First-principles data

Crystal, Symmetry, Case, measured, Method, Remark, Result
TaNb3Co2Ni2, Cm, 2 + 2 superlattice, -, GGA-PBEsol, -, density of states within about 0.4 eV of the Fermi level 0.874 states/eV per atom
Nb2SiB, P63/mmc, -, -, DFT-LDA, doubtful: it includes the strain energy of another functional's geometry, energy of formation -0.57 eV per atom
orthorhombic HfZrNi₂Si₂Ge₂, "Pmm2, no. 25", 1 + 1 superlattice, -, GGA-PBEsol, -, computed band gap 0.00 eV
tetragonal YC2, I4/mmm, -, "band gap 0 eV (CaC2 type (C11a), body-centred tetragonal, a metal, no gap)", HSE, -, computed band gap 0.00 eV
nickel(II) telluride (NiTe), -, "sheet, two layers, turned 180°, Te over Ni", -, vdW-DF2, doubtful, work function 5.00 eV
monoclinic HfTiCSi, "Pm, no. 6", -, -, r²SCAN, -, volume 14.1 Å³ per atom
orthorhombic BaLiAs, "Cmcm, no. 63", -, -, DFT-LDA, doubtful: it includes the strain energy of another functional's geometry, energy of formation -0.86 eV per atom
cubic Co₂GaGe, "Fm-3m, no. 225", -, -, GGA-PBEsol, -, net moment 0.29 μB per atom